With LAK on r2SCAN geometries, we obtain for a Ga atom (bonded to 4 O; 3.63 Å from the defect) at interstitial H (charge -1; as a hydroxyl; nearest metals Zn at 2.3 Å, In at 2.4 Å, Zn at 2.4 Å, Zn at 2.5 Å and Zn at 2.8 Å) in amorphous InGaZnO4 (remark: such values missed their lab check; a learned potential made the glass; it may ionize in a larger cell; metals trap two of the electrons, and in HSE06 such forms are almost never as stable as charge +1; includes a lasting rearrangement of the glass) a quadrupole interaction constant C_Q of the ⁷¹Ga nucleus of -11.0 MHz.
With HSE06 on r2SCAN geometries, we obtain for a Ga atom (neighbours O at 1.89, 1.90, 1.94 and 2.08 Å; H at 1.64 Å; nearest metal Zn at 2.76 Å; 1.64 Å from the defect) at interstitial H (charge -1; as H on metal; nearest metals Ga at 1.6 Å, Zn at 1.9 Å, Ga at 2.5 Å, Zn at 3.2 Å and Zn at 3.5 Å) in amorphous phase of In-Ga-Zn-O with 1:3:6 cation stoichiometry (remark: such values missed their lab check; a learned potential made the glass; usually not the lowest form at this charge) a quadrupole interaction constant C_Q of the ⁷¹Ga nucleus of 24.3 MHz and an EFG asymmetry parameter η of 0.63.